{"compound": "half-Heusler BiGdPd", "method": "DFT-PBE", "elastic stiffness constant C33 [GPa]": 121, "elastic stiffness constant C44 [GPa]": 35.1, "elastic stiffness constant C66 [GPa]": 35.1}